Simulation summary

Crystal; Space group; Method; Debye temperature ΘD from the average sound velocity [K]
RbGaBr6; P1; GGA-PBEsol; 82.82